NaFe3Cl12 in R3c was studied in r²SCAN+U+rVV10, where its formation energy from the elements equals -0.89 eV/atom.
C8H10Br2Cl4N6O2Pd in No. 2 was studied in r²SCAN+rVV10, where its n(Cl 3p) per atom summed over filled states equals 5.5 and its centre of gravity of the occupied Cl 3p states with respect to the top of the valence band equals -2.14 eV.
Within r²SCAN, BaMgIn2Sn in No. 44 is found to have a shortest In–Sn bond length of 2.86 Å, a minimum In–In interatomic distance of 2.91 Å, a shortest Mg–In bond length of 2.94 Å and a shortest Ba–Sn bond length of 3.75 Å.
Within r²SCAN, Ba2Ag6InAl in C2/m is found to have a free-carrier plasma frequency of 3.12 eV, a √⟨v_F²⟩ of 5.13 ×10⁵ m/s, a ρλ of 27.2 ×10⁻¹⁶ Ω m², a plasma frequency along the direction where it is lowest of 3.09 eV, a largest principal plasma frequency of 3.19 eV and a product of bulk resistivity and mean free path (ρ0λ) along the optimal axis of 24.6 ×10⁻¹⁶ Ω m².
Within r²SCAN, Gd5Si3 in No. 193 is found to have a n(Gd 5d) per atom summed over filled states of 2.1, an occupied Gd 5d band centre relative to EF of -1.86 eV, a n(Gd 4f) per atom summed over filled states of 7.0, an occupied Gd 4f band centre relative to EF of -5.28 eV, a n(Si 3p) per atom summed over filled states of 3.1 and an occupied Si 3p band centre relative to EF of -1.79 eV.
LiYb2Fe2N3 in No. 15 was studied in HSE, where its calculated lowest direct bandgap equals 0.81 eV.
Within HSE, BaMnP2S8 in No. 147 is found to have a calculated Eg of 0.62 eV.
Chevrel phase InMo6Se8 was studied in r²SCAN, where its real permittivity ε′ at 633 nm equals 16 and its imaginary part of the relative permittivity at 633 nm equals 10.
MgCu2Al in No. 225 was studied in r²SCAN, where its spectral position of the reflectivity minimum equals 740 nm and its reflectance at the dip minimum equals 38 %.
Within r²SCAN, V4FeRu in No. 123 is found to have a net spin moment of 0.06 μB per atom.
CaLa2Pd9 in P4/mmm was studied in r²SCAN, where its 3d-projected local density of states at the Fermi level per eV per calcium atom equals 0.24, its 5d-projected local density of states at the Fermi level per eV per lanthanum atom equals 0.47, its 4f-projected local density of states at the Fermi level per eV per lanthanum atom equals 0.028 and its 4d-projected local density of states at the Fermi level per eV per palladium atom equals 0.13.
Within r²SCAN, LuNiGa2 in No. 63 is found to have an interband imaginary permittivity ε″ at 0.5 eV of 45, an interband imaginary permittivity ε″ at 0.75 eV of 29, an interband imaginary permittivity ε″ at 1 eV of 18, an interband imaginary permittivity ε″ at 1.25 eV of 22, an interband imaginary permittivity ε″ at 1.5 eV of 27 and an interband imaginary permittivity ε″ at 2 eV of 24.
Na3Y3NpS8 in No. 166 was studied in r²SCAN, where its maximum sphere-projected spin moment equals 2.93 μB.
Within r²SCAN+rVV10, copper tetracyanonickelate in No. 63 is found to have an electron effective mass along [010] of 6.7 m₀ and an electron effective mass along a of 6.7 m₀.
Within r²SCAN+U+rVV10 shifted to the HSE06 gap, MgCo2Mn4O12 in No. 5 is found to have a static refractive index n(0) of 2.35, an optical dielectric constant of 5.53, an index of refraction at 589 nm of 2.47, a birefringence Δn at long wavelengths of 0.388, a birefringence at 589 nm of 0.445 and an Abbe's number of 15.
LiPuSnCl6 in P-31c was studied in r²SCAN+rVV10 shifted to the HSE06 gap, where its direct optical absorption onset E_onset at 1 μm⁻¹ equals 3.54 eV, its calculated excess of the optical onset over the energy gap equals 0.24 eV, its direct optical absorption onset E_onset at 10 μm⁻¹ equals 5.28 eV, its direct-transition absorption coefficient α(589 nm) equals 0.00 per μm and its ideal solar cell efficiency for a 0.5 μm thick absorber with direct absorption only equals 0.9 %.
Y5RuPt2 in No. 55 was studied in r²SCAN, where its real permittivity ε′ at 633 nm equals -0.21 and its imaginary part of the relative permittivity at 633 nm equals 16.
Ag3TiS4 in P-43m was studied in r²SCAN+rVV10, where its DOS at the Fermi level equals 0.54 per eV per atom.
Within r²SCAN+U, Co6OF11 in No. 38 is found to have a me* of 20.00 m₀.
Sr2RhTeO6 in No. 12 was studied in r²SCAN, where its effective hole mass along a direction tilted 2° from the c axis equals 3.3 m₀, its b-axis hole mass mh,b equals 4.0 m₀ and its mh* (2° from a*) equals 5.8 m₀.
C14H14Cu2I2N4 in P-1 was studied in r²SCAN+rVV10, where its elastic constant C44 equals 7.1 GPa, its elastic constant C55 equals 10.2 GPa, its elastic constant C66 equals 8.0 GPa, its elastic constant C14 equals -0.2 GPa, its elastic constant C15 equals 1.9 GPa and its elastic constant C16 equals 2.9 GPa.
Within r²SCAN+rVV10, C6H14F4HfN2O2 in No. 15 is found to have a me* of 49.00 m₀.
ordered CaMg0.5Zn0.5Bi2 in No. 119 was studied in r²SCAN+rVV10, where its formation energy from the elements equals -0.56 eV/atom.
Within r²SCAN+rVV10, FrTlS in No. 62 is found to have an E_hull of 0.0 meV/atom, a theoretical density of 7.00 g cm⁻³ and a formation energy per atom including spin-orbit coupling of -0.861 eV/atom.
Within r²SCAN, VPt2Zn in No. 139 is found to have an atomic volume of 14.4 Å^3/atom.
Within r²SCAN, La2AgZn4Al3 in P-4m2 is found to have a free-carrier plasma frequency of 4.48 eV, a √⟨v_F²⟩ of 6.41 ×10⁵ m/s, a ρλ of 16.4 ×10⁻¹⁶ Ω m², a plasma frequency along the direction where it is lowest of 4.18 eV, a largest principal plasma frequency of 4.62 eV and a product of bulk resistivity and mean free path (ρ0λ) along the optimal axis of 14.7 ×10⁻¹⁶ Ω m².
Fe(C4H4N8)(SCN)2·2H2O in No. 2 was studied in r²SCAN+rVV10, where its elastic constant C44 equals 51.5 GPa, its elastic constant C55 equals 28.3 GPa, its elastic constant C66 equals 15.0 GPa, its elastic constant C14 equals 5.7 GPa, its elastic constant C15 equals -7.0 GPa and its elastic constant C16 equals 7.6 GPa.
Within r²SCAN+rVV10, RhTe6Cl3 in No. 167 is found to have an electric field gradient Vzz at Rh of -1.87 ×10²¹ V/m², an asymmetry parameter of the electric field gradient at Rh of 0.00, an electric field gradient Vzz at Te of 55.8 ×10²¹ V/m², an asymmetry parameter of the electric field gradient at Te of 0.60, an electric field gradient Vzz at Cl of -9.30 ×10²¹ V/m² and an asymmetry parameter of the electric field gradient at Cl of 0.10.
GdFeTeO6 in P-31c was studied in r²SCAN+U, where its me* equals 16.00 m₀.
NdScSi in No. 139 was studied in r²SCAN, where its shear modulus μ equals 48.7 GPa, its Young's modulus (Y) equals 119 GPa, its ν equals 0.22, its theoretical density equals 4.91 g cm⁻³, its K equals 71.7 GPa and its Ranganathan–Ostoja-Starzewski anisotropy index equals 0.24.
ScVPd6 in No. 123 was studied in r²SCAN, where its maximum sphere-projected spin moment equals 1.64 μB.
Within r²SCAN, BaAg2F4 in No. 88 is found to have an electric field gradient Vzz at F of 5.09 ×10²¹ V/m² and an asymmetry parameter of the electric field gradient at F of 0.35.